Computed values

| Formula | Symmetry | Case | Method | Remark | E_form [eV per atom] | measured |
|---|---|---|---|---|---|---|
| Zr5NiZn4 | P4/mmm, no. 123 | - | MACE-MPA-0 (machine-learned potential) | - | -0.29 | - |
| Ta2BSe2 | R-3m | - | optB88-vdW | doubtful: it includes the strain energy of another functional's geometry | -0.83 | - |
| LaAsO3 | R3m, no. 160 | - | GGA-PBEsol | - | -2.42 | - |
| rock-salt InAs | - | - | PET-OMAD-S (machine-learned potential) | - | -0.06 | InAs (F-43m): formation enthalpy = -58.6 kJ/mol, or -0.304 eV/atom (298 K) |
| LaZnGa2 | Cmcm | - | GGA-PBEsol | - | -0.51 | - |
| AuZn5 | P4/mmm, no. 123 | - | PET-MAD-S 1.6 (machine-learned potential) | - | -0.04 | - |
| RbNaPb2P2 | P3m1, no. 156 | - | r2SCAN+SOC | - | -0.34 | - |
| CoAg3Al3 | R3m, no. 160 | - | PET-OMat-S (machine-learned potential) | - | 0.00 | - |
| Ti4MoGeSi2 | Imm2 | - | HSE06 hybrid DFT | - | -0.46 | - |
| Hf2PdNiSi4 | Pm, no. 6 | - | HSE06 hybrid DFT | doubtful: it includes the strain energy of another functional's geometry | -0.45 | - |
| Cd5MnPt6 | Immm, no. 71 | - | GGA-PBEsol | - | -0.31 | - |
| Mn4FePtNi4 | P4/m, no. 83 | - | GGA-PBEsol | - | 0.01 | - |
| Ti2Ir3Ni2Al3 | P4mm, no. 99 | - | HSE06 hybrid DFT | doubtful: it includes the strain energy of another functional's geometry | -0.92 | - |
| Ag2BiSbSe4 | Cmme, no. 67 | - | GGA-PBEsol | - | -0.18 | - |
| Sc3HfAg4 | I4/mmm, no. 139 | I4/mmm chemical order, 50% hetero-pairs | TM | doubtful: it includes the strain energy of another functional's geometry | -0.12 | - |
| K2Ge2H4ICl | Pm, no. 6 | - | HSE06 hybrid DFT | doubtful: it includes the strain energy of another functional's geometry | -0.45 | - |